First-principles data

Q: What does GGA-PBEsol give for HfVO₄ (Pc)?
A: The mean distance between the vanadium site and the 5 closest atoms is 1.897 Å.

Task: estimate the DFT-LDA result for ordered InP₀.₅As₀.₅ (P4̄m2) ((110) in-plane biaxial strain of +0.8%).
Answer: minimum optical phonon frequency ω_min at the Γ point (imaginary modes negative) 56.86 1/cm

Task: estimate the PET-OMat-S (machine-learned potential) result for TaW₂N₃ (I4/mmm).
Answer: Hill shear modulus 81.74 GPa, Hill-averaged Young's modulus 223.8 GPa, stiffness matrix element C11 583.1 GPa, stiffness matrix element C12 330.5 GPa, stiffness matrix element C13 174.0 GPa and stiffness matrix element C33 290.7 GPa

Task: estimate the GGA-PBEsol result for CsBrF (I4/mmm) ((001) in-plane biaxial strain of +0.75%).
Answer: strain energy 0.153 meV atom⁻¹ and average in-plane stress (tensile positive) 0.242 GPa